Computed values

Crystal, Space group, Functional, Volume [A^3/atom]
VRhGa2, "P4/mmm, No. 123", DFT (r2SCAN), 14
LaYGa4, "I-4m2, No. 119", DFT (r2SCAN), 22
SrLa4Y3Se8, "R-3m, No. 166", r2SCAN+rVV10, 26
Ca2P6O17, "P21, No. 4", DFT (r2SCAN), 15
LiRuBr6, "C2/m, No. 12", r2SCAN+rVV10, 27
half-Heusler TiCoAs, -, DFT (r2SCAN), 14
Ba6PdN2, C2/m, r2SCAN+rVV10, 40
CoSb(PO4)2, "P-1, No. 2", r2SCAN+U, 12
FrLiMgPo2, "I-4m2, No. 119", r2SCAN+rVV10, 36
C12H10N2O3, "P-1, No. 2", r2SCAN+rVV10, 9
Hf2CoAl3, P63/mmc, DFT (r2SCAN), 16
Na2GeAs2, "Ibam, No. 72", r2SCAN+rVV10, 25
RbTl2ScBr6, R-3, r2SCAN+rVV10, 36
La2Ga3Si, Pmm2, DFT (r2SCAN), 23
NiAuO2, R-3m, r2SCAN+U, 12
Mo2(PO4)3, "P1, No. 1", r2SCAN+U, 14